DFT results

r2SCAN+rVV10 run on α-cristobalite SiO₂(101) surface with 4.9 single silanol groups per nm², band of the symmetric O-H stretch of hydrogen-bonded OH2 bonded to La (one mode per cell) at the reacting site before the step La-O-H* + HfCl4 → La-O-HfCl3* + HCl (earlier: LaCp3 binds at O-H and loses Cp as CpH, then H2O replaces the grafted group's Cp with OH, releasing CpH (twice)), 1.6 nm² cell (remark: such values missed their lab check in r2SCAN+rVV10; other bonds also changed, which the equation doesn't show) finished: harmonic frequency = 3598 1/cm, harmonic freq. (deuterated, H → D) = 2597 1/cm